[PBEsol] rutile TiO2, (110)-oriented film under 0% biaxial strain, space group I212121 (remark: not checked against measurements; its symmetry isn't settled): E(strained) − E(stress-free) = 0.0 meV per formula unit, mean in-plane stress (positive for tension) = 0.0 GPa